First-principles data

According to DD-RSH-CAM with spin-orbit coupling, ordered Cd0.5Zn0.5Te in I-42d has a computed band gap of 1.98 eV.

At the the study of a defect (r²SCAN+rVV10, along one configuration coordinate) level, Au on Zn's site in HgZn3Se4 in Pmn21 shows a full width at half height of the defect luminescence band at 300 K of 0.23 eV and a Huang–Rhys parameter S of the defect center of 8.3.

At the DFT (r2SCAN) level, the (210) facet of WFeB in Pnma (remark: on (210), next to B, Fe and W) shows an E_FS(H2 dissociation, adjacent fragments, r²SCAN) of -1.12 eV.

At the DFT (r2SCAN) level, ScBe5 in P6/mmm shows a formation energy per atom of -0.21 eV/atom.

At the r²SCAN+rVV10 level, Sm3SbO3 in C2/m shows a formation energy per atom of -3.09 eV/atom.

At the G0W0 from r²SCAN level, Sn3WO6 in C2/c shows a computed fundamental band gap from G₀W₀ of 2.18 eV.

According to r²SCAN+rVV10, the (31-1) facet of ordered MgPbAs1.5P0.5 in C2 has a surface formation energy of 0.60 J m-2.

According to DFT (r2SCAN), the (100) facet of Ti5GaSb2 in I4/mcm has an E_ad (intact H2O, r2SCAN) of -1.18 eV.